Calculated properties

Calculations on RuCo2PdSi8 [P4/mmm] with GGA-PBEsol yield a volume of 13.8 Å³/atom.
Calculations on TaSe2 [No. 194] with PBE+D3(BJ) yield a bulk modulus of 51 GPa. When TaSe2 (phase not stated) is measured, the bulk modulus is 44 GPa.
With r2SCAN meta-GGA, we obtain for In2CrO5 [No. 63] a largest spin moment on one atom of 2.110 μB.
With GGA-PBE, we obtain for ScGaN2 [R-3m] a lowest optical phonon at the zone centre (negative if imaginary) of 56.56 cm⁻¹.
Calculations on Ti2VTa2C5 [R-3m] (+1.5% biaxial strain in the (0001) plane) with r2SCAN meta-GGA yield an energy relative to the unstrained cell of 9.020 meV/atom and a mean in-plane stress, positive in tension of 9.107 GPa.
Calculations on a two-dimensional (2D) nanosheet of Fe2SbPSe6 with revPBE yield a density of states within about 0.2 eV of the Fermi level of 0.828 states/eV per atom, a spin polarisation near the Fermi level of -76.80 % and a largest spin moment on one atom of 0.772 μB.
With GGA-PBEsol, we obtain for ordered CdS0.5Te0.5 [No. 156] (P3m1 order with 38% unlike pairs) a volume of 29.4 Å³/atom.
With GGA-PBEsol, we obtain for HfWCo [Fmmm] (-1.5% biaxial strain in the (100) plane) a theoretical band gap of 0.00 eV.